First-principles data

rhombohedral AgCu3O2 in R-3m, #166, N substitutional on O (N_O) / r²SCAN with HSE06 band edges (remark: further charges may be stable) / unpaired electron count at charge 0: 1 / unpaired electron count at charge -1: 0.00
hexagonal YAgSn in P6_3mc, #186, (10-12)-oriented surface, outermost layer a half-occupied layer of Ag, subsurface Sn / r²SCAN / WF: 4.0 eV
tetragonal Pd2Be in I4/mmm, #139, (001)-oriented surface, outermost layer Pd, subsurface Be / r²SCAN / mean tensile surface stress (τ11 + τ22)/2: 1.1 N/m
scheelite-type BaMoO4 in I41/a, O vacancy / r²SCAN with HSE06 band edges (remark: further charges may be stable) / ε(+2/0) − Ev: 3.57 eV / Ec − ε(+2/0): 2.01 eV / ε(0/−1) − Ev: 5.34 eV / Ec − ε(0/−1): 0.24 eV
orthorhombic CsTmZnSe3 in Cmcm, #63, Tm-site vacancy (V_Tm) / r²SCAN+rVV10 with HSE06 band edges (remark: further charges may be stable; 4f levels left out) / ε(+1/−1) − Ev: 0.72 eV / Ec − ε(+1/−1): 2.35 eV / ε(−2/−3) − Ev: 1.61 eV / Ec − ε(−2/−3): 1.46 eV
rhombohedral MgCdTeSe in R3m, #160, F substitutional on Se (F_Se) / r²SCAN+rVV10 with HSE06 band edges / ε(+1/−1) − Ev: 1.06 eV / Ec − ε(+1/−1): 0.77 eV
monoclinic Ba2Sb2O2Se3 in C2/m, #12, (001)-oriented surface, outermost layer a half-occupied layer of Se, subsurface Sb, Se and O / r²SCAN+rVV10 / Se surface-atom displacement along the outward normal, referenced to the slab center: 0.00 Å
Cd8Te7Se in F-43m, Se vacancy / r²SCAN+rVV10 with HSE06 band edges (remark: further charges may be stable) / ε(+2/0) − Ev: 0.83 eV / Ec − ε(+2/0): 0.56 eV
MgTeO4 in P2/c, interstitial O / HSE / ε(+1/0) − Ev: 1.17 eV / Ec − ε(+1/0): 2.44 eV
Ca7NbSi4O17F in Pc, Al on Si's site, site 2a at 0.03 0.43 0.45, in the growth that favours it most / r²SCAN with HSE06 band edges / E_form at the VBM (q = 0): 1.86 eV / E_form at the VBM (q = -1): 2.97 eV
orthorhombic LiZnPO4·H2O in Pna2_1, #33, (100)-oriented surface, outermost layer H (out of H2O), subsurface OH (out of H2O), O, Zn and PO / r²SCAN / surface energy σ: 0.6 J/m²
NdCuW2O8 in P-1, (001) surface, ending in half a plane of Cu over O, from the bulk band edges / r²SCAN (remark: 4f levels left out) / VBM depth below vacuum: 6.2 eV
Mo2C in Pbcn, Mo migration by the vacancy mechanism, path: the easiest / r²SCAN on a learned potential's paths / barrier height for migration: 2.39 eV
Fe2B7 in Pbam, (100) surface, ending in Fe over 3 B / r²SCAN / surface energy σ: 3.4 J/m²
Na3AgO2 in Ibam, interstitial H / DD-RSH-CAM / ε(+1/0) − Ev: 2.43 eV / Ec − ε(+1/0): 1.15 eV / ε(0/−1) − Ev: 3.02 eV / Ec − ε(0/−1): 0.56 eV
tetragonal Ni4Pt in I4/m, #87, (101)-oriented surface, outermost layer Ni, subsurface Ni and Pt / r²SCAN / surface energy σ: 2.3 J/m²
PuCo2Si2 in I4/mmm, (101) surface, ending in Co over Si / r²SCAN / WF: 4.8 eV
trigonal CaZn7O8 in P3m1, #156, (11-20)-oriented surface, outermost layer CaZn3O4, subsurface O, from the bulk band edges / HSE / electron affinity (EA): 3.1 eV
Li2ZnSiO4 in P21/c, (10-2) surface, ending in Li over O, from the bulk band edges / r²SCAN / electron affinity (EA): 1.6 eV
L10-ordered MnGa, (100)-oriented surface, outermost layer Mn, subsurface Ga / r²SCAN / WF: 3.8 eV
c-In2O3, C–Sn defect pair (C_O–Sn_In) / HSE (remark: shallow levels aren't counted) / lowest stable charge state q_min: 0 e
zircon-type YVO4, interstitial O (O_i) / HSE / ε(+2/+1) − Ev: 0.36 eV / Ec − ε(+2/+1): 4.21 eV / ε(+1/0) − Ev: 1.08 eV / ε(0/−2) − Ev: 3.48 eV / Ec − ε(0/−2): 1.09 eV
BaWO4-II, interstitial Ba (Ba_i) / r²SCAN with HSE06 band edges (remark: further charges may be stable) / ε(+2/+1) − Ev: 3.85 eV / Ec − ε(+2/+1): 1.28 eV
rhombohedral ZnP2N4 in R-3, #148, (02-21)-oriented surface, outermost layer P, subsurface N, P and ZnN3 / r²SCAN / P surface-atom displacement along the outward normal, referenced to the slab center: -0.53 Å
chalcopyrite ZnGeP2 in I-42d, #122, (001)-oriented surface, outermost layer a half-occupied layer of P, subsurface ZnGe, from the bulk band edges / HSE / electron affinity (EA): 3.9 eV [experiment: ZnGeP2 (I-42d): electron affinity = 3.58 eV]
orthorhombic SrSn3Se4 in Cmmm, #65, (010)-oriented surface, outermost layer a half-occupied layer of Sn2Se2, subsurface SrSnSe2 / r²SCAN+rVV10 / mean tensile surface stress (τ11 + τ22)/2: 0.4 N/m
BaSc2Te4 in Pnma, K on Ba's site, in the growth that favours it most / r²SCAN+rVV10 with HSE06 band edges / formation energy (EF = Eg/2): -0.25 eV
monoclinic Ag2In2TeSe3 in C2, #5, F substitutional on Te (F_Te) / HSE / ε(+1/0) − Ev: 0.92 eV / Ec − ε(+1/0): 0.01 eV
monoclinic Mn2Al9 in P2_1/c, #14, (001)-oriented surface, outermost layer Mn, subsurface Al / r²SCAN / WF: 4.0 eV
LaYRu2Ga2 in P-3m1, neutral Y vacancy, Y-rich / r²SCAN (remark: Another defect let the crystal relax to a form that is 5 meV per atom lower, so the crystal may be unstable, though in a metal so small a gain may come from the sampling of k-points) / defect formation energy: 2.3 eV
monoclinic ZrO2 in P21/c, Cl on O's site next to a vacancy of O / PBE0 (remark: Cl_O–v_O(+5) may not be converged; the host may rearrange around Cl_O(+3)) / pair binding energy ((Cl_O–V_O)••••• from Cl_O••• + V_O••, positive = bound): -0.18 eV
ThAs in Fm-3m, (111) surface, ending in half a plane of As over Th / r²SCAN+rVV10 / surface energy σ: 1.9 J/m²